Simulation summary

r2SCAN+U run on BaMgVF6 in Pbcn (remark: the magnetic order is undecided) finished: highest magnetic moment on any atom = 2.22 μB, saturation magnetic polarisation J_s = 0.00 T, lowest energy among non-FM spin configurations, referenced to FM = 0.0 meV per magnetic atom
HSE run on MnMoO4 in Pnma finished: highest magnetic moment on any atom = 4.18 μB, saturation magnetic polarisation J_s = 0.00 T, lowest energy among non-FM spin configurations, referenced to FM = -11 meV per magnetic atom